Formula & Space group & Case & Theory & Remark & Result \\
\hline
wurtzite SnC & P63mc & started as wurtzite & PBE & - & heat of formation 0.7 eV per atom \\
CoNiSi$_4$ & R-3m & -1.5% strain applied along the [0001] axis & PBEsol & doubtful & uniaxial stress (+ tensile, − compressive) -4.312 GPa \\
GeSSe & - & sheet, under an in-plane biaxial strain of +2% & PW91 & doubtful & ionization energy 6.3 eV \\
ordered CaZr$_{0.5}$Ti$_{0.5}$O$_3$ & P4/mmm & at 3 GPa & PBE & - & mean atomic volume 13 A^3/atom \\
praseodymium oxychloride & P4/nmm & ε$_{biax}$ = -1.5% in the (001) plane & LDA & - & lattice strain perpendicular to the (001) planes 1.660 % \\
manganese(II) oxide & R-3m & ε$_{biax}$ = -1% in the (0001) plane & PET-OMat-S (machine-learned potential) & doubtful & strain-induced change in total energy 1.834 meV per atom; average in-plane normal stress (+ tensile, − compressive) -2.601 GPa \\
MoNSiZr & R3m & cell parameters taken from ZrNbSiN & r2SCAN & - & density of electronic states g(E) within roughly 0.2 eV on either side of the Fermi level 0.701 states/eV per atom; mean Fermi speed 3.087 10⁵ m/s \\
C$_3$Hf$_2$Ta & I4/mmm & - & LDA & - & computed band gap 0.0 eV \\